Calculated properties

Task: estimate the r2SCAN+rVV10 result for ZrO2:(Sc,Ta) in the polar Pca2₁ phase, on 6.25% and 6.25% of cation sites respectively (stress-free, one Zr28Sc2Ta2O64 SQS, homogeneous ferroelectric reversal, oxygen shifting across the cation planes via the Pbcm phase).
Answer: volume per cation at the transition state 32.82 Å^3 and computed bandgap energy (at the transition state) 4.20 eV

Q: What does r2SCAN+rVV10 give for Hf0.5Zr0.5O2 + 6.25 at.% Y (cation basis), orthorhombic Pbca, antipolar, with 1.56% of O sites empty to balance the dopant charge (in-plane lattice fixed to the polar phase's (001) plane at -3% biaxial strain, most stable orientation of this phase, one Hf15Zr15Y2O63 special quasirandom structure)?
A: The V per cation is 33.18 Å^3 and the average in-plane normal stress, (σ1 + σ2)/2, tension positive is -4.0 GPa.

Q: What does r2SCAN+rVV10 give for zinc-blende-type AlN alloyed with Mg and V at cation fractions of 16.7% and 8.33%, respectively (no applied stress, one SQS realization with cell contents Al36Mg8V4N48)?
A: The V per cation is 21.69 Å^3.

Task: estimate the r2SCAN+rVV10 result for samarium-doped HfO2 in the polar Pca2_1 phase, Sm on 6.25% of cation sites with compensating V_O on 1.56% of O sites (stress-free, one Hf30Sm2O63 SQS, homogeneous ferroelectric reversal, oxygen shifting across the cation planes via the Pbcm phase) (remark: 4f levels left out).
Answer: volume per cation at the transition state 32.93 Å^3 and computed bandgap energy (at the transition state) 3.84 eV

Task: estimate the r2SCAN+rVV10 result for wurtzite Al0.75Sc0.25N co-doped with Ca (2.08% of cation sites) and Zr (2.08% of cation sites) (no applied stress, one SQS realization with cell contents Al34Sc12ZrCaN48).
Answer: V per cation 22.88 Å^3, lattice constant ratio (c/a) 1.548 and average internal structural parameter u 0.3918

Task: estimate the r2SCAN+rVV10 result for wurtzite AlN with Mg on 16.7% of the cation sites and Ti on 16.7% of the cation sites (stress-free, one quasi-random Al32Mg8Ti8N48 cell, uniform polarization reversal through the layered hexagonal structure).
Answer: volume per cation at the transition state 20.90 Å^3, lattice parameter ratio c/a of the transition-state structure 1.321 and computed bandgap energy (at the transition state) 1.05 eV

Task: estimate the r2SCAN+rVV10 result for charge-compensated Al/Sc co-doped polar orthorhombic HfO2 (Pca2_1) with Al on 6.25% and Sc on 6.25% of cation sites and vacancies on 3.12% of O sites (stress-free boundary conditions, one quasirandom Hf28Al2Sc2O62 simulation cell, whole-cell polarization switching that swaps polar and spacer layers).
Answer: volume per cation at the transition state 32.95 Å^3 and computed bandgap energy (at the transition state) 4.55 eV

Task: estimate the r2SCAN+rVV10 result for wurtzite-type AlN with lanthanum on 8.33% of the cation sites, segregated to every second (0001) plane (Al44La4N48 cell at zero stress, most favorable ferroelectric switching path found without constraints in 48 formula units).
Answer: volume per cation at the transition state 22.74 Å^3, lattice parameter ratio c/a of the transition-state structure 1.640 and computed bandgap energy (at the transition state) 3.26 eV

Task: estimate the r2SCAN+rVV10 result for barium-doped HfO2 in the polar Pca2_1 phase, Ba on 3.12% of cation sites with compensating V_O on 1.56% of O sites ((001)-oriented film at -1% epitaxial strain, biaxial, one Hf31BaO63 special quasirandom structure, uniform switching through the t-phase).
Answer: volume per cation at the transition state 33.02 Å^3 and computed bandgap energy (at the transition state) 4.52 eV

Q: What does r2SCAN+rVV10 give for wurtzite AlN co-doped with In (8.33% of cation sites) and La (8.33% of cation sites) (no applied stress, one SQS realization with cell contents Al40In4La4N48)?
A: The V per cation is 22.93 Å^3, the lattice constant ratio (c/a) is 1.602 and the average internal structural parameter u is 0.3821.

Task: estimate the r2SCAN+rVV10 result for gadolinium-doped HfO2 in the polar Pca2_1 phase, Gd on 12.5% of cation sites with compensating V_O on 3.12% of O sites (no applied stress, one SQS realization with cell contents Hf28Gd4O62).
Answer: V per cation 34.06 Å^3 and mean polar shift of the anions from ideal fluorite positions 0.244 Å

Q: What does r2SCAN+rVV10 give for ZB Zn0.67Mg0.33O containing titanium dopants on 2.08% of cation sites and compensating cation vacancies at a site fraction of 2.08% (no applied stress, one SQS realization with cell contents Zn30Mg16TiO48)?
A: The V per cation is 23.50 Å^3.